First-principles data

formula; space group; system; functional; remark; result
orthorhombic YSeCl; Pmmn; -; HSE06; -; calculated least direct gap 3.26 eV
KVF6; R-3m; -; HSE06; -; calculated least direct gap 4.92 eV
Hf2Cu2In; P4/mbm; -; r2SCAN; -; net moment 0.00 μB per atom
silicon (111) surface strained by +0.5% with hydrogen on two-thirds of its sites and bromine on the rest; -; -; PBEsol; counted from the hydrogen-terminated face; added surface stress 0.0755 N/m
cubic nickel beryllide (NiBe); Pm-3m; (110) slab, ISPIN = 1; PBE; -; work function 5.15 eV
1 µm of AlP, doped to 1e15 cm⁻³; -; -; PBEsol; -; energy above the binaries 0.0 meV per atom
Ca2Pd2Cd; P4/mbm; (100) surface; r2SCAN+rVV10; -; surface energy 1.05 J/m²
hexagonal intermetallic KAu5; P6/mmm; -; r2SCAN; -; "density 13.26 g/cm³; cohesive energy 3.24 eV/atom; states at Fermi level 0.221 per eV per atom"